Simulation summary

Crystal  Symmetry  System  Method  E_surf [J/m²]
Ti4MnN2 (titanium manganese nitride)  Cmcm, no. 63  (012) face  r2SCAN meta-GGA  2.16